With r2SCAN, we obtain for Sn₂AlPd₉ in P4/mmm, tetragonal an interband ε2 (3 eV) of 12 and an interband ε2 (5 eV) of 5.2.

With r2SCAN, we obtain for PdTbSb₂ in P4/nmm, tetragonal an electrons per atom (filled shells, Tb 5d) of 2.2, a band centre from the Fermi level (filled shells, Tb 5d) of -2.73 eV, an electrons per atom (filled shells, Pd 4d) of 9.4, a band centre from the Fermi level (filled shells, Pd 4d) of -3.31 eV, an electrons per atom (filled shells, Sb 5s) of 1.6 and a band centre from the Fermi level (filled shells, Sb 5s) of -9.59 eV.

With r2SCAN+rVV10, we obtain for C₁₅H₁₂N₂O₃ in P2₁, monoclinic a nearest neighbours (C–H) of 1.08 Å, a nearest neighbours (C–N) of 1.15 Å, a nearest neighbours (C–O) of 1.21 Å and a nearest neighbours (C–C) of 1.34 Å.

With r2SCAN, we obtain for PdYP in P6₃/mmc, hexagonal a unscreened plasma energy of free electrons of 2.86 eV, a least unscreened plasma energy over polarisations of 2.05 eV, a lowest plasmon of 16.86 eV, a sunlight absorbed by an opaque piece of 55 %, a daylight through a 10 nm film of 27 % and a width of hyperbolic range of 0.17 eV.

With r2SCAN, we obtain for Al₁₀Pd₂La in Fmmm, orthorhombic an interband ε2 (3 eV) of 15 and an interband ε2 (5 eV) of 6.5.

Calculations on AlSr₂BaO₄F in I4/mcm, tetragonal with r2SCAN yield an electrons per atom (filled shells, Ba 5p) of 5.9, a band centre from the valence band top (filled shells, Ba 5p) of -10.86 eV, an electrons per atom (filled shells, Al 3p) of 0.7, a band centre from the valence band top (filled shells, Al 3p) of -2.52 eV, an electrons per atom (filled shells, O 2p) of 5.3 and a band centre from the valence band top (filled shells, O 2p) of -1.55 eV.

With r2SCAN+rVV10, we obtain for MgBeTe2 in Pmn21 a mean Bader basin volume (Mg) of 7.4 Å³, a mean Bader basin volume (Be) of 3.2 Å³ and a mean Bader basin volume (Te) of 49.6 Å³.

Calculations on Fe₇WP₁₂O₄₈ in P1, triclinic with r2SCAN+U yield a nearest neighbours (P–O) of 1.51 Å, a nearest neighbours (W–O) of 1.89 Å and a nearest neighbours (Fe–O) of 1.92 Å.

Calculations on Al₃Zn₅Y₂ in P4̄m2, tetragonal with r2SCAN yield a unscreened plasma energy of free electrons of 5.04 eV, a least unscreened plasma energy over polarisations of 4.78 eV, a lowest plasmon of 13.53 eV, a plasmonic quality −ε1/ε2 at 633 nm of 0.03, a sunlight absorbed by an opaque piece of 38 % and a daylight through a 10 nm film of 19 %.

Calculations on Zr2TeSe3 in C2/m with r2SCAN+rVV10 yield an energy of formation of -1.44 eV per atom.

With r2SCAN+rVV10, we obtain for C₃₀H₂₆Co₃O₁₆ in P1̄, triclinic an electron mass (at 3° from the normal to the bc plane) of 12 m_e, an electron mass (at 11° from [011]) of 19 m_e and an electron mass (at 2° from [01−1]) of 36 m_e.

Calculations on Cu₂NiY in Cmcm, orthorhombic with r2SCAN yield a mean Bader charge (Y) of 1.65 e, a mean Bader charge (Ni) of -0.63 e and a mean Bader charge (Cu) of -0.51 e.

Calculations on Zn₃AuSr₂Ge₄ in P4̄m2, tetragonal with r2SCAN yield an energy of formation of -0.43 eV per atom.

With r2SCAN, we obtain for Ga₆CuPd in C2/m, monoclinic a resistivity times mean free path along worst axis of 13.8 ×10⁻¹⁶ Ω m².

With r2SCAN, we obtain for In₂ZnRh₄Ni in P4/mmm, tetragonal a nearest neighbours (Ni–Rh) of 2.66 Å, a nearest neighbours (Rh–In) of 2.66 Å and a nearest neighbours (Rh–Zn) of 2.69 Å.

With r2SCAN, we obtain for Co₁₉Nd₅B₆ in P6/mmm, hexagonal a width of hyperbolic range of 0.00 eV and a mean interband ε2 from 800 to 2500 nm of 48.